DFT results

PET-OMat-S (machine-learned potential) run on K2O4Te [I4/mmm, No. 139] finished: K_0 = 61 GPa